Within r2SCAN, monoclinic BiMg3I3 in Pm is found to have a transverse speed of sound in a polycrystal of 1.256 km/s and an elastic Debye temperature of 121.3 K.
Within HSE06, NbNiPt in C2/c is found to have a transverse speed of sound in a polycrystal of 2.534 km/s and an elastic Debye temperature of 349.2 K.
monoclinic ZrHfSr2O6 in Cm was studied in SevenNet-0 (machine-learned potential), where its transverse speed of sound in a polycrystal equals 2.725 km/s and its elastic Debye temperature equals 363.1 K.
Within PBEsol, Ti3Zn2Ge in P4/mmm is found to have a transverse speed of sound in a polycrystal of 2.714 km/s and an elastic Debye temperature of 368.1 K.
Within MACE-MPA-0 (machine-learned potential), monoclinic PbSn3Mg2As4 in Pm is found to have a transverse speed of sound in a polycrystal of 1.737 km/s and an elastic Debye temperature of 196.7 K.
orthorhombic Au4Pd6LaSr in Immm was studied in PBEsol, where its transverse speed of sound in a polycrystal equals 2.127 km/s and its elastic Debye temperature equals 265.7 K.
YTi2Mn3 in P4/mmm was studied in PBEsol, where its transverse speed of sound in a polycrystal equals 2.831 km/s and its elastic Debye temperature equals 383.5 K.
monoclinic RbCsBr4 in C2/m was studied in PET-OMat-S+D3(BJ) (machine-learned potential), where its transverse speed of sound in a polycrystal equals 0.905 km/s and its elastic Debye temperature equals 86.40 K.